With r²SCAN+rVV10, we obtain for neutral Zn on the Ag site (Zn_{Ag}) (11-fold site) in Ag6ZnSn2 (No. 71) (periodic cell with 27 atoms) a density of states N(E) averaged over approximately E_F ± 0.4 eV of 0.293 states/eV per atom.

Calculations on SrCa2O3(10-10) surface (No. 164) (6.0 Å thick) with DFT-LDA yield an E_vac − E_CBM of 0.41 eV.

Calculations on the (110) surface of La3Ag2Zn (P4/mmm) (7.9 Å film) with vdW-DF2 yield an electron work function of 3.45 eV.

With r2SCAN meta-GGA, we obtain for the neutral Y self-interstitial (Y_{i}) in Y5Sc3 (No. 99) (supercell of 32 atoms, under yttrium-rich conditions) a formation energy E_f of 1.28 eV.

Calculations on the (100) surface of Sr2CuWO6 (I4/m) (8.0 Å film) with HSE06 hybrid DFT (remark: doubtful) yield a theoretical E_gap of 0.76 eV.

With DFT (PBEsol), we obtain for GdCuGa3(100) surface (No. 107) (4.1 Å thick) an electron work function of 4.34 eV.

With sX-LDA, we obtain for Rb2PdSe2 (No. 71) a theoretical E_gap of 1.35 eV.

Calculations on CrRu2 (No. 12) with r²SCAN+rVV10 yield an enthalpy of formation of 0.14 eV per atom.

With MS1, we obtain for Ta2NbC3(10-10) surface (No. 164) (8.2 Å thick) (remark: doubtful: it includes the strain energy of another functional's geometry) a surface energy σ of 3.19 J/m2.

With vdW-DF3-opt2, we obtain for the (100) surface of LaTiPt2Zn (I-4m2) (8.1 Å film) (remark: doubtful: it includes the strain energy of another functional's geometry) a surface energy σ of 1.54 J/m2.

Calculations on YAu3 (No. 59) with WC yield a density of states N(E) averaged over approximately E_F ± 0.4 eV of 0.360 states/eV per atom.

Calculations on the (110) face of zinc bromide (ZnBr2) (No. 122) (6.1 Å thick) with DFT-LDA yield an E_vac − E_VBM of 6.98 eV.

Calculations on barium aluminate (BaAl2O4) (No. 40) with M05-2X yield a theoretical E_gap of 8.45 eV. In experiments on BaAl2O4 (P63), the band gap is 5.8 eV (approximate).

Calculations on Ti4AuIn3 (No. 123) with TM yield a density of states N(E) averaged over approximately E_F ± 0.4 eV of 0.952 states/eV per atom.

Calculations on IrTe5 (No. 12) with r2SCAN meta-GGA yield an a-axis lattice constant of 12.73 Å, a cell parameter along the b axis of 4.081 Å, a lattice constant c of 7.734 Å, a density ρ of 7.964 g/cm3, an average distance from each atom to its closest neighbor of 2.739 Å and a conventional unit-cell parameter β of 120.5 degrees.

With DFT (PBEsol), we obtain for a neutral Fe vacancy (V_{Fe}) in Fe3Pt (No. 223) (supercell of 32 atoms, under iron-rich conditions) a formation energy E_f of 1.54 eV.

With MS0, we obtain for a neutral Sc vacancy (next to 1 S and 5 Se) in Sc4SSe5 (C2/m) (30-atom cell, from the pure elements) (remark: doubtful: it includes the strain energy of another functional's geometry) a formation energy E_f of 5.95 eV.

Calculations on CePtSi (I41md) with r2SCAN meta-GGA yield a cell volume per atom of 20.7 Å³ per atom.

With MS1, we obtain for Mg incorporated on the Li sublattice (Mg_{Li}) (site 1 of 2) in lithium hexafluoroplumbate (Li2PbF6) (No. 146) (sublattice concentration 1/8) (remark: doubtful: it includes the strain energy of another functional's geometry) a ΔE_sub of -2.15 eV.

Calculations on ordered Cd0.25Zn0.75S0.25Te0.75 (No. 6) with r²SCAN+D3(BJ) yield a theoretical largest E_g near the Fermi energy of 1.310 eV and a theoretical E_gap (HOMO-LUMO) of 1.310 eV.

Calculations on the neutral B self-interstitial (B_{i}) in CaFeB (No. 129) (24-atom supercell, referenced to the pure elements) with HSE06 hybrid DFT (remark: doubtful: it includes the strain energy of another functional's geometry) yield a formation energy E_f of 0.52 eV.

Calculations on a neutral Si vacancy (next to 1 Ge, 5 Mo and 3 Ti) in Ti5Mo5Ge3Si3 (Cm) (32-atom cell) with HSE12s yield a density of states N(E) averaged over approximately E_F ± 0.4 eV of 0.393 states/eV per atom.

With HSE06+D3(BJ), we obtain for Bi substituting for Te (site 1 of 2) in SnPtS3Te (Cm) (1 in 4) (remark: doubtful: it includes the strain energy of another functional's geometry) a ΔE_sub of 0.40 eV.

With DFT (PBEsol), we obtain for a neutral N vacancy (V_{N}) in Ti5Al2CN2 (No. 166) (periodic cell with 40 atoms) a density of states N(E) averaged over approximately E_F ± 0.4 eV of 0.465 states/eV per atom.

Calculations on the (100) surface of BeCdSn2As4 (I-4) (14.5 Å film) with optPBE-vdW yield an E_vac − E_CBM of 4.10 eV.

With HSE06 hybrid DFT, we obtain for Hf3PTe3(010) surface (No. 11) (3.8 Å thick) (remark: doubtful) a theoretical E_gap of 0.20 eV.

With WC, we obtain for Ba incorporated on the Rb sublattice (Ba_{Rb}) in ordered Cs0.5Rb0.5BrF (No. 107) (sublattice concentration 1/5) a net spin magnetic moment per cell of 1 μ_B and a maximum atom-resolved spin moment of 0.324 μ_B.

Calculations on Ga incorporated on the Si sublattice (Ga_{Si}) (site 3 of 5) in Ge2Si5C (No. 156) (20% Ga doping) with GFN1-xTB (tight binding) yield a density of states N(E) averaged over approximately E_F ± 0.4 eV of 0.267 states/eV per atom.

With r²SCAN+D3(BJ)-ATM, we obtain for a neutral As vacancy (V_{As}) in KNa2AsS4 (No. 121) (periodic cell with 32 atoms) a theoretical largest E_g near the Fermi energy of 1.001 eV and a theoretical E_gap (HOMO-LUMO) of 0.000 eV.

Calculations on neutral O in an interstitial position (O_{i}) in Ag10In3SnSb2 (No. 6) (periodic cell with 32 atoms) with DFT (PBEsol) yield a density of states N(E) averaged over approximately E_F ± 0.4 eV of 0.305 states/eV per atom.

Calculations on Cd incorporated on the Sb sublattice (Cd_{Sb}) in TiPd5Sb (No. 123) (sublattice concentration 1/4) with OFR2 yield a density of states N(E) averaged over approximately E_F ± 0.4 eV of 0.468 states/eV per atom.

With HISS, we obtain for ordered Cd0.8Hg0.2Se0.2Te0.8(010) surface (No. 8) (6.8 Å thick) a theoretical E_gap of 2.28 eV.